Simulation summary

HISS run on Ti3Cu4Ge2 in P-62m, (10-10) surface, 15.9 Å film finished: D(E) averaged from about 0.2 eV below to about 0.2 eV above EF = 0.345 states/eV per atom
r2SCAN+D3(BJ) run on ordered InSe0.5S0.5 in Imm2, two-dimensional (2D) nanosheet, 1-layer-thick film (remark: doubtful) finished: hole effective mass (harmonic mean over directions) = 4.093 m₀